DFT results

Formula; Space group; Method; Hole effective mass in the ab plane [mₑ]; Hole effective mass along c [mₑ]
SnMgY2O6; R3; DFT-r2SCAN; 4.4; 3.8